First-principles data

* AgInSe₂ (silver indium selenide) in Pna2₁, (100) slab, 11.0 Å film: r2SCAN+rVV10 surface energy σ 0.43 J/m²